DFT results

TiSi, (100)-oriented film, thickness ~10 Å, V replacing the outermost Si atoms by LDA => mean density of states in a window of roughly ±0.2 eV centred on EF 0.932 states/eV per atom
SnPb3O4 (I4mm), sheet, 1 layer by HSE06@PBE (remark: doubtful) => CBM depth below vacuum 2.32 eV
Ca3GeS (Pnma, #62) by r2SCAN => formation enthalpy -1.34 eV/atom
Ag2IBr (P4/mmm) by AM05 => AgBr–AgI mixing energy (Fm-3m endmembers as reference) 3.229 meV atom⁻¹